First-principles data

When CaZr2Pt2 (space group I4/mmm, #139) is calculated with r²SCAN+SOC, the density of states within about 0.2 eV of the Fermi energy is 0.462 states/eV per atom.

We ran r²SCAN on Cu2CdPbS2Se2 (space group C2, #5) (+3.6% [010]/[100] shear strain) and found that its density of states within about 0.2 eV of the Fermi energy is 0.225 states/eV per atom, its E_strain is 2.596 meV/atom and its shearing stress is 0.970 GPa.

We ran DFT-LDA on ilmenite-type MnSnO3 (space group R-3, #148) (remark: not the ground state) and found that its density of states within about 0.2 eV of the Fermi energy is 0.311 states/eV per atom, its degree of spin polarisation around E_F is 99.98 % and its max. atomic spin moment m_s is 4.422 Bohr magnetons.

We ran GGA-PBEsol on Nb2Ru (space group P-3m1, #164) (at 8 gigapascals) and found that its density of states within about 0.2 eV of the Fermi energy is 0.481 states/eV per atom.

We ran r²SCAN+SOC on Ti3SbGa2N2 (space group P3m1, #156) and found that its density of states within about 0.2 eV of the Fermi energy is 0.449 states/eV per atom.

When ZrCo2P2 (space group I4/mmm, #139) is calculated with HSE, the density of states within about 0.2 eV of the Fermi energy is 0.229 states/eV per atom, the degree of spin polarisation around E_F is -24.17 % and the max. atomic spin moment m_s is 0.907 Bohr magnetons.

We ran r²SCAN on PdAu2Zn2 (space group R-3m, #166) (ε_biax = -1% in the (0001) plane) and found that its density of states within about 0.2 eV of the Fermi energy is 0.208 states/eV per atom, its E_strain is 2.297 meV/atom and its mean in-plane normal stress in the tension-positive convention is -2.403 GPa.

We ran r²SCAN on NiB2 (space group Pmmn, #59) and found that its density of states within about 0.2 eV of the Fermi energy is 0.344 states/eV per atom.

We ran LDA (VWN) on CaIrAs (space group P-6m2, #187) and found that its density of states within about 0.2 eV of the Fermi energy is 0.628 states/eV per atom and its mean Fermi velocity ⟨v_F⟩ is 5.139 10⁵ m/s.

When YNi4Ge (space group Cmmm, #65) is calculated with LDA (VWN), the density of states within about 0.2 eV of the Fermi energy is 0.649 states/eV per atom.

We ran HSE on Ta3Ni (space group P4/mmm, #123) and found that its density of states within about 0.2 eV of the Fermi energy is 0.706 states/eV per atom, its mean Fermi velocity ⟨v_F⟩ is 4.861 10⁵ m/s, its Voigt–Reuss–Hill shear modulus is 54.96 GPa, its Young's modulus (Voigt–Reuss–Hill average) is 151.7 GPa, its stiffness matrix element C11 is 277.2 GPa and its stiffness matrix element C12 is 225.3 GPa.

When MnCo (space group Pmma, #51) (ε_biax = +1% in the (001) plane) is calculated with optB88-vdW, the density of states within about 0.2 eV of the Fermi energy is 1.096 states/eV per atom, the mean Fermi velocity ⟨v_F⟩ is 2.632 10⁵ m/s, the E_strain is 3.621 meV/atom and the mean in-plane normal stress in the tension-positive convention is 5.604 GPa.

We ran GGA-PBEsol on TaCu2Al (space group P4/mmm, #123) (using the TaRh2Al cell parameters) and found that its density of states within about 0.2 eV of the Fermi energy is 0.511 states/eV per atom.

When MgRh2In (space group Fm-3m, #225) is calculated with GGA-PBEsol, the density of states within about 0.2 eV of the Fermi energy is 0.336 states/eV per atom.

When CsRbAuF6 (space group Cm, #8) is calculated with vdW-DF-cx (remark: doubtful: the average over energy may be far from the value at the Fermi level itself, and can even change the other way), the density of states within about 0.2 eV of the Fermi energy is 0.599 states/eV per atom.

We ran rMS-RPBEl on LaGeS (space group P4/nmm, #129) and found that its density of states within about 0.2 eV of the Fermi energy is 0.422 states/eV per atom.

We ran HSE12 on Ta3Hg (space group Pm-3n, #223) and found that its density of states within about 0.2 eV of the Fermi energy is 1.159 states/eV per atom.

We ran DFT-LDA on MgNi (space group P4/mmm, #123) and found that its density of states within about 0.2 eV of the Fermi energy is 0.355 states/eV per atom and its mean Fermi velocity ⟨v_F⟩ is 6.078 10⁵ m/s.

We ran HISS on Mo3Ni (space group Pm-3n, #223) and found that its density of states within about 0.2 eV of the Fermi energy is 0.710 states/eV per atom, its Voigt–Reuss–Hill shear modulus is 117.6 GPa, its Young's modulus (Voigt–Reuss–Hill average) is 310.9 GPa, its stiffness matrix element C11 is 552.1 GPa, its stiffness matrix element C12 is 161.0 GPa and its stiffness matrix element C44 is 82.58 GPa.

When Pt3Rh (space group P63/mmc) is calculated with r²SCAN+SOC, the density of states within about 0.2 eV of the Fermi energy is 1.712 states/eV per atom.

We ran r²SCAN on BaCaSi4 (space group I-4m2) and found that its density of states within about 0.2 eV of the Fermi energy is 0.294 states/eV per atom, its intraband plasma frequency ω_p (isotropic average) is 3.439 eV, its free-carrier plasma energy in the ab plane is 3.772 eV, its intraband plasma frequency ω_p (E ∥ c) is 2.649 eV, its ρ_0λ averaged over transport directions is 25.89 10⁻¹⁶ Ω m² and its product of resistivity and electron mean free path in the ab plane is 22.04 10⁻¹⁶ Ω m².

We ran r²SCAN+D4 on Au2In2Sb (space group P-3m1, #164) (remark: doubtful) and found that its density of states within about 0.2 eV of the Fermi energy is 0.362 states/eV per atom.

We ran DFT-LDA on Ge3C (space group R-3m, #166) (ε_biax = +1.6% in the (0001) plane) and found that its density of states within about 0.2 eV of the Fermi energy is 0.068 states/eV per atom, its E_strain is 5.221 meV/atom and its mean in-plane normal stress in the tension-positive convention is 3.294 GPa.

We ran vdW-DF2 on Nb3TiC2Ge2 (space group P3m1, #156) and found that its density of states within about 0.2 eV of the Fermi energy is 0.548 states/eV per atom.

When WTiRu2C4 (space group Pmm2, #25) is calculated with GGA-PBEsol, the density of states within about 0.2 eV of the Fermi energy is 0.272 states/eV per atom, the Voigt–Reuss–Hill shear modulus is 210.1 GPa, the Young's modulus (Voigt–Reuss–Hill average) is 524.3 GPa, the polycrystalline Poisson's ratio ν (Hill average) is 0.248, the polycrystalline longitudinal sound velocity is 7.845 km s⁻¹ and the S-wave velocity of the polycrystalline material is 4.542 km s⁻¹.

When Mg7Ga (space group P-6m2, #187) is calculated with DFT-LDA, the density of states within about 0.2 eV of the Fermi energy is 0.416 states/eV per atom.

When AgCu2Sn2 (space group P-6m2, #187) is calculated with HSE, the density of states within about 0.2 eV of the Fermi energy is 0.314 states/eV per atom.

We ran DFT-LDA on Al2C (space group P63/mmc, #194) and found that its density of states within about 0.2 eV of the Fermi energy is 0.057 states/eV per atom.

When HgAl2PbCl4 (space group C2/m) is calculated with r²SCAN+SOC, the density of states within about 0.2 eV of the Fermi energy is 0.310 states/eV per atom.

We ran DFT-LDA on CuAg (space group P-6m2, #187) and found that its density of states within about 0.2 eV of the Fermi energy is 0.299 states/eV per atom and its mean Fermi velocity ⟨v_F⟩ is 11.18 10⁵ m/s.

We ran DFT-LDA on Bi3InO (space group Pm-3m) and found that its density of states within about 0.2 eV of the Fermi energy is 0.684 states/eV per atom.

We ran GGA-PBEsol on Gd2BiO2 (space group I4/mmm, #139) ([001] axis strained uniaxially by +1%) and found that its density of states within about 0.2 eV of the Fermi energy is 0.140 states/eV per atom, its degree of spin polarisation around E_F is -11.84 %, its max. atomic spin moment m_s is 6.830 Bohr magnetons, its E_strain is 0.579 meV/atom and its uniaxial stress (+ tensile, − compressive) is 0.916 GPa.